formula & method & N(E) within ~0.2 eV of EF [states/eV per atom] & avg. Fermi velocity vF [10⁵ m/s] \\
\hline
hcp Sr & RPBE & 1.380 & 2.555 \\